Simulation summary

Compound & Symmetry & Case & Theory & Shortest P–P distance [Å] \\
\hline
Cu₄Ag₄PO₅ & C2 & close dopant pair & DFT (r2SCAN) & 2.298 \\
Ta₄B₇P & P6/mmm & far configuration & DFT (r2SCAN) & 3.614 \\
Cu₆As₂PS₇ & Cc & middle impurity pair & DFT (r2SCAN) & 5.279 \\
Zn₁₈Mg₃S₉P₂Te₁₀ & P1 & middle impurity pair & DFT (r2SCAN) & 5.609 \\